DFT results

Calculations on the gas-phase reaction Nb(NtBu)Cl3 → Nb(NtBu)Cl2 + Cl with r2SCAN-D4//PBE0-D3(BJ) (remark: not checked against measurements) yield a bond dissociation enthalpy at 298 K of 454.8 kJ/mol.

Calculations on TS(NiCl₂ + SiH₄ → Ni(SiH₃)Cl + HCl, gas-phase silylation) (triplet PES) with ωB97X-D3(BJ) yield a Ni-Cl distance (breaking bond) of 2.37 Å, a Ni-Cl Mayer bond order (breaking bond) of 0.51, a H-Si distance (breaking bond) of 2.14 Å, a H-Si Mayer bond order (breaking bond) of 0.17, a Ni-Si distance (forming bond) of 2.39 Å and a Ni-Si Mayer bond order (forming bond) of 0.76.

With PBE0-D3(BJ)/SMD//B3LYP-D4, we obtain for hydrolysis of Si(OH)₂F–OSi(OH)₃ (a cluster mimicking SiO₂) at the Si–O bond promoted by NH₃(aq) (3 extra explicit H2O, [etchant] = 1 M, associative pathway) (remark: this method missed its lab check) a Gibbs energy barrier at 25 °C (largest rise from the reactants or any minimum reached first) of 49.4 kJ/mol and a log10 of the Eyring rate per bond in s⁻¹ (25 °C, 1 mol/L of etchant) of 4.1.

With rev-vdW-DF2, we obtain for Cu in place of one Ta atom 4.2 Å below the Si-terminated TaSi2(10-12) surface (remark: this method missed its lab check on pure metals) a substitution energy (Cu taken from solid Cu, Ta returned to solid Ta) of 3.32 eV.

Calculations on a pair of neutral Rb and Os atoms in vacuum (lowest unrestricted SCF solution located) with scalar-relativistic r2SCAN yield a net number of unpaired spins (0.8 Å apart) of 1, a net number of unpaired spins (0.9 Å apart) of 1, a net number of unpaired spins (1 Å apart) of 1, a net number of unpaired spins (1.1 Å apart) of 1, a net number of unpaired spins (1.2 Å apart) of 1 and a net number of unpaired spins (1.3 Å apart) of 1.

Calculations on La on Hf's site in HfZrO4 [Cmmm] with DD-RSH-CAM (remark: less sure for a partly filled d or f shell; a lower state may be missing; the carriers may be the host's own; a charge may not be stable; this method missed its lab check) yield a transition level above valence band (+1/0) of 0.86 eV and a transition level below conduction band (+1/0) of 5.59 eV.

Calculations on Ge–H bond rupture by F⁻(aq) in the Ge model cluster GeH(GeH₃)₂–H (no further explicit waters, etchant at 1 mol/L, direct path with no adduct) with ωB97M-V/C-PCM//B3LYP-D4 (remark: this method missed its lab check; the change with temperature is unreliable; rough, as its top isn't a saddle; with so few waters the separated reactants lie too high, so the etchant seems too reactive; ωB97M-V's barriers for Ge and SiGe are far above those from measured etch rates) yield a log10 of the Eyring rate per bond in s⁻¹ (80 °C, 1 mol/L of etchant) of -4.6.

Calculations on fluorine interstitial (F_i) in a-In-Ga-Zn-O with In:Ga:Zn = 3:1:2 (at a site where it rests at charge -1 as a fluoride ion, with F bonded to Ga at 2.06 Å, In at 2.07 Å, Zn at 2.35 Å, Fermi level at the conduction band minimum, against ½F2) with HSE06 (relaxed in HSE06) (remark: a learned potential made the glass; not checked against measurements; one site in one model) yield a formation energy (charge -1) of -2.78 eV.

Calculations on the etch step (*Si)(*SiH)2SiH + MeOH(g) → (*Si)(*SiH)2Si(OCH3) + H2(g) (MeOH replacing H) on Si(110), with one H on each top Si atom (1.25 nm² cell) with r2SCAN+rVV10 (remark: not checked against measurements) yield an adsorption energy before reaction (negative if bound) of -0.23 eV, a reaction energy (from the separated reactants to the separated products) of -0.71 eV, a reaction energy (from the separated reactants to the adsorbed products, before desorption) of -0.74 eV and a desorption energy of the gaseous product of 0.03 eV.

With r2SCAN+rVV10, we obtain for the band of the O-H stretch of OH bonded to Hf (one mode per cell) at the reacting site after the step Hf-O-H* + ZrCl4 → Hf-O-ZrCl3* + HCl (earlier: HfCl4 binds at O-H and loses Cl as HCl, then H2O replaces the grafted group's Cl with OH, releasing HCl (three times)) on α-cristobalite SiO₂(101) surface with 4.9 single silanol groups per nm² (1.6 nm² surface cell) (remark: the product may have lower forms) a mean length of the stretching bonds of 0.958 Å and a Cartesian force constant between the bond's two atoms (along the bond) of 51.3 eV/Å².

With rev-vdW-DF2, we obtain for *BHI → *BH + *I over Mo(321) (remark: this method missed its lab check) an activation barrier from the adsorbed reactant of 0.02 eV.

With HSE06 on r2SCAN geometries, we obtain for the metal atom (of those within 4 Å) whose 1s level changes most at an O vacancy (charge +2) in amorphous InGaZnO_x (In/Ga/Zn molar ratio 1/1/2) (remark: such values missed their lab check, which had only other elements; a learned potential made the glass; most sites include a lasting rearrangement of the glass) a size of the quadrupole coupling C_Q of ¹¹⁵In (mean over 6 sites where that is In) of 307 MHz, a size of the quadrupole coupling C_Q of ¹¹⁵In (lowest of 6 sites where that is In) of 191 MHz, a size of the quadrupole coupling C_Q of ¹¹⁵In (highest of 6 sites where that is In) of 403 MHz and a scatter (1σ) of the size of the quadrupole coupling C_Q of ¹¹⁵In (over 6 sites where that is In) of 79 MHz.

With r2SCAN-D4//ωB97X-D3(BJ), we obtain for the gas-phase dissociative ionization e⁻ + Ta(NtBu)(OH)3 → Ta(NtBu)(OH)2⁺ + OH + 2 e⁻ (remark: not checked against measurements) a thermochemical threshold energy at 0 K of 12.21 eV.

With ωB97M-V//ωB97X-D3(BJ), we obtain for gaseous RuClBr2 (name: dibromochlororuthenium) a change in the anion's energy on relaxing from the neutral's geometry of -0.71 eV.

Calculations on a tin-for-lanthanum substitution (Sn_La) in hexagonal La₂O₃ [#164] with G0W0 from r2SCAN + r2SCAN relaxation energies (remark: r2SCAN misplaces the host's 4f levels; the host's gap may be too narrow; not converged with the cell's size; not checked against measurements) yield a transition level above valence band (+1/-1) of 2.97 eV.

Calculations on monoclinic (P21/c) Hf0.5Zr0.5O2 with N on 6.25% of the anion sites and compensating vacancies on 3.12% of the O sites (stress-free, one quasi-random Hf16Zr16O58N4 cell) with r2SCAN+rVV10 (remark: not checked against measurements) yield a Hill bulk modulus of 215 GPa and a Hill shear modulus of 98 GPa.

Calculations on bis(ethylcyclopentadienyl)ruthenium adsorbed on a full inhibitor layer of hexafluoroacetylacetone (enol) (bound by Hhfac + NH2* → C5HO2F6* + NH3; 1.7 per nm²), less one molecule per cell, on a-Si₃N₄ slab terminated by NH₂ (4.3 nm⁻²) and NH (4.3 nm⁻²) (surface cell area 1.16 nm²) with r2SCAN+rVV10 (remark: one patch of a glass that a learned potential made; the slab has a lower form) yield a shortest distance from the molecule's H to the surface's N of 2.45 Å, a height of the precursor's Ru above the undisturbed layer's top heavy atom of -0.4 Å and a net Bader charge of the adsorbed molecule of 0.02 e.

With ωB97M-V//ωB97X-D3(BJ), we obtain for the gas-phase dissociation Nb(NtBu)(NEt2)3⁺ → Nb(NEt2)3 + NtBu⁺ (rearranged) (remark: not checked against measurements) a dissociation energy at 0 K of 4.88 eV.

Calculations on an isolated pair of neutral Co and As atoms (lowest electronic state found, classical scattering by the repulsive part of the potential, by centre-of-mass energy) with scalar-relativistic LDA (remark: not checked against measurements) yield a momentum-transfer cross section (at 100 eV) of 3.53 Å², a momentum-transfer cross section (at 300 eV) of 2.27 Å², a momentum-transfer cross section (at 1000 eV) of 1.22 Å² and a momentum-transfer cross section (at 3000 eV) of 0.617 Å².

With optB88-vdW//rev-vdW-DF2, we obtain for NH adlayer on the Al/Ru-terminated RuAl(110) surface (supercell area of 1.01 nm²) (remark: not checked against measurements) a mean formation energy per adsorbate (12.8 per nm², against NH3(g) and H2(g)) of -0.16 eV.

Calculations on an O atom (bonded to 4 In at 2.08 to 2.27 Å) in amorphous In-Zn oxide (In:Zn = 5:1) (defect-free, quenched sample 1) with DFT-r2SCAN (remark: such values missed their lab check; a learned potential made the glass) yield a quadrupole coupling C_Q of ¹⁷O of 2.73 MHz and a field-gradient asymmetry η of 0.58.

With PBE0-D3(BJ)//ωB97X-D3(BJ), we obtain for the gas-phase ion-pair formation e⁻ + GeMe3(SMe) → GeMe2(SMe)⁺ + CH3⁻ + e⁻ (remark: not checked against measurements) a thermochemical threshold energy at 0 K of 9.45 eV.

With a collision-limit estimate on CCSD(T)//PBE0-D3(BJ), we obtain for the gas-phase reaction Ag(hfac)(C2H4) → Ag(hfac) + C2H4 (hfac: hexafluoroacetylacetonato) (remark: not checked against measurements) a log10 of an upper bound on the high-pressure rate constant in s⁻¹ (200 °C) of 5.6, a log10 of an upper bound on the high-pressure rate constant in s⁻¹ (300 °C) of 7.8 and a log10 of an upper bound on the high-pressure rate constant in s⁻¹ (400 °C) of 9.3.

Calculations on an adatom of Ag on free-standing monolayer h-BN with dielectric-dependent range-separated hybrid r2SCAN (remark: the electrons may not be bound; the conduction band edge is a weakly bound state; such values missed their lab check) yield a transition level below conduction band (0/-1) of 1.61 eV.